Zn6S2Se3Te [Cm], P substituting for Se (site 2 of 3), 1 in 9 | r²SCAN+D3(BJ) | substitution energy: 1.87 eV